Computed values

According to PBEsol, Cd$_{4}$Zn$_{4}$SeO$_{7}$ (space group R3m, rhombohedral) (two solute atoms far from each other) has a theoretical occupied-unoccupied gap of 0.000 eV.

According to HSE03, Cd at the Al position (Cd$_\text{Al}$) (site 1 of 5) in Ga$_{3}$Al$_{5}$N$_{7}$P (space group P3m1, trigonal) (1-in-15 replacement) has a theoretical occupied-unoccupied gap of 0.000 eV.

At the r²SCAN0 level, TmAl3B4O12 (space group R32) shows a theoretical occupied-unoccupied gap of 6.680 eV and a max. atomic spin moment m$_{s}$ of 1.996 μB.

At the HSE06 level, Sb substituting for Al in Mn2CoAl (space group F-43m) (1 in 8) (remark: doubtful: the moment doesn't fit the electron count, so bands are partly filled on this k-mesh) shows a theoretical occupied-unoccupied gap of 0.000 eV, a net spin magnetic moment per cell of 66.75 μB and a max. atomic spin moment m$_{s}$ of 3.796 μB.